Simulation summary

In-Zn-O in the amorphous phase (In:Zn at. ratio 2:1), O atom (of a hydroxyl; neighbours Zn at 2.05 Å (which has 4 O), In at 2.21 Å (6 O), Zn at 2.30 Å (5 O); H at 0.996 Å; 1.0 Å from the defect) at interstitial H (charge +1; as a hydroxyl; nearest metals Zn at 2.4 Å, In at 2.7 Å, In at 2.7 Å, Zn at 2.8 Å and In at 2.9 Å) by r2SCAN (remark: such values missed their lab check; a learned potential made the glass; includes a lasting rearrangement of the glass) → ¹⁷O NMR quadrupolar coupling parameter C_Q -4.35 MHz, electric field gradient asymmetry parameter 0.54
amorphous In-Ga-Zn oxide (In:Ga:Zn = 3:1:2), O atom (bonded to 2 In and 2 Zn at 1.93 to 2.14 Å), defect-free, quenched sample 5 by r2SCAN (remark: such values missed their lab check; a learned potential made the glass) → ¹⁷O NMR quadrupolar coupling parameter C_Q 2.17 MHz, electric field gradient asymmetry parameter 0.33
amorphous InGaZnO_x (In/Ga/Zn molar ratio 4/2/3), O atom (bonded to 1 In, 1 Ga and 1 Zn; 3.67 Å from the defect) at interstitial H (charge -1; as H on metal; nearest metals In at 1.8 Å, Zn at 1.8 Å, Ga at 2.8 Å, In at 2.9 Å and Zn at 3.0 Å) by LAK on r2SCAN geometries (remark: such values missed their lab check; a learned potential made the glass; usually not the lowest form at this charge) → ¹⁷O NMR quadrupolar coupling parameter C_Q 3.97 MHz
In-Zn-O in the amorphous phase (In:Zn at. ratio 1:1), O atom (bonded to 1 In and 3 Zn; 3.41 Å from the defect) at an O vacancy (charge +2; the missing O was bonded to 2 In and 2 Zn; nearest metals Zn at 2.3 Å, In at 2.5 Å, In at 2.7 Å, Zn at 3.1 Å and Zn at 3.2 Å) by LAK on r2SCAN geometries (remark: such values missed their lab check; a learned potential made the glass) → ¹⁷O NMR quadrupolar coupling parameter C_Q -2.61 MHz
amorphous InGaZnO4 (cooled at 270 K/ps), O atom (bonded to 2 In, 1 Ga and 1 Zn; 3.14 Å from the defect) at interstitial H (charge -1; as a hydroxyl; nearest metals Ga at 2.5 Å, Ga at 2.6 Å, Zn at 2.6 Å, Ga at 2.8 Å and Zn at 2.9 Å) by r2SCAN (remark: such values missed their lab check; a learned potential made the glass; it may ionize in a larger cell; metals trap two of the electrons, and in HSE06 such forms are almost never as stable as charge +1) → ¹⁷O NMR quadrupolar coupling parameter C_Q -2.68 MHz, electric field gradient asymmetry parameter 0.16
amorphous Ga₂O₃, O atom (bonded to 3 Ga; 3.53 Å from the defect) at interstitial H (charge -1; as H on metal; nearest metals Ga at 1.6 Å, Ga at 2.0 Å, Ga at 2.7 Å, Ga at 2.8 Å and Ga at 3.2 Å) by HSE06 on r2SCAN geometries (remark: such values missed their lab check; a learned potential made the glass; usually not the lowest form at this charge) → ¹⁷O NMR quadrupolar coupling parameter C_Q 5.47 MHz
amorphous InGaZnO_x (In/Ga/Zn molar ratio 1/2/1), O atom (bonded to 1 In and 2 Ga; 2.82 Å from the defect) at interstitial H (charge +1; as a hydroxyl; nearest metals Zn at 2.4 Å, In at 2.6 Å, In at 2.6 Å, Ga at 2.9 Å and Ga at 3.0 Å) by LAK on r2SCAN geometries (remark: such values missed their lab check; a learned potential made the glass) → ¹⁷O NMR quadrupolar coupling parameter C_Q 5.22 MHz
amorphous InGaZnO_x (In/Ga/Zn molar ratio 1/4/1), O atom (bonded to 1 In, 2 Ga and 1 Zn; to 1 In and 2 Ga without the defect; 3.51 Å from the defect) at interstitial H (charge -1; as a hydroxyl; nearest metals Ga at 2.4 Å, Ga at 2.5 Å, In at 2.6 Å, Ga at 2.7 Å and In at 2.9 Å) by HSE06 on r2SCAN geometries (remark: such values missed their lab check; a learned potential made the glass; metals trap two of the electrons, and in HSE06 such forms are almost never as stable as charge +1; includes a lasting rearrangement of the glass) → ¹⁷O NMR quadrupolar coupling parameter C_Q 3.64 MHz